First-principles data

| formula | symmetry | system | method | remark | net magnetic moment μ [μB per atom] |
|---|---|---|---|---|---|
| (110) IrCo₂Ga surface | F4̄3m, cubic | 4.1 Å thick film | HSE06 | - | 1.18 |
| (101̄0) CuAuO₂ surface | P6₃/mmc, hexagonal | 10.3 Å thick film | HISS | - | 0.04 |
| Fe3Co3NiPt | C2/m | - | AM05 | - | 1.71 |
| (001) Fe₂Pt₂Ni₃ surface | I4/mmm, tetragonal | 12.4 Å thick film | PBEsol | - | 1.21 |
| VWGe4 | P4/mmm | (110) surface, 6.9 Å film | PBEsol | - | 0.15 |
| (100) Rb₂NaMnF₆ surface | I4/mmm, tetragonal | 8.8 Å thick film | PBEsol | - | 0.40 |
| RuCo2Ni | P-6m2 | - | r2SCAN | - | 1.17 |
| Cr₂Te₂BrI | Pmm2, orthorhombic | - | rVV10 | - | 1.01 |
| (010) Mn₃Ga₂Al surface | Cmmm, orthorhombic | 11.4 Å thick film | r2SCAN | - | 1.58 |
| Ruddlesden-Popper Sr3Fe2O6 | I4/mmm | (101) surface, 11.2 Å film | PBEsol | not the ground state | 0.75 |
| (110) TaMnFeSn surface | F4̄3m, cubic | 8.6 Å thick film | r2SCAN | - | 1.23 |
| EuAuZn₂Ge | Fmm2, orthorhombic | - | r2SCAN | - | 1.38 |
| FeNi2 | - | (001) film, about 9 Å thick | HSE06 | - | 1.59 |
| (110) CaV₃O₈ surface | C2/m, monoclinic | 14.0 Å thick film | r2SCAN+rVV10 | - | 0.08 |
| (001) monoclinic EuI₂ surface | - | 7.7 Å thick film | PBEsol+SOC | - | 2.32 |
| (110) MgSc₂Co surface | P4/mmm, tetragonal | 6.6 Å thick film | r2SCAN | - | 0.04 |
| (110) Rh₄Co surface | I4/m, tetragonal | 12.5 Å thick film | PBEsol | - | 0.44 |
| (112̄0) Eu₂PBr surface | R3̄m, rhombohedral | 8.4 Å thick film | r2SCAN | - | 3.50 |
| (001) HoCoGe₂ surface | Cmcm, orthorhombic | 4.1 Å thick film | PBEsol | - | 0.88 |
| (110) TiRuFeGe surface | F4̄3m, cubic | 6.2 Å thick film | r2SCAN | doubtful | 0.39 |
| Ti₃IrCo₂ | P4/mmm, tetragonal | - | PBEsol | - | 0.24 |
| Fe3Pt2Ni | C2/m | (100) surface, 12.8 Å film | PBEsol | - | 1.63 |
| (010) CrPt₅ surface | Cmmm, orthorhombic | 11.7 Å thick film | HSE06 | - | 0.52 |
| CoPt2 | Cmcm | - | r2SCAN-L | - | 0.84 |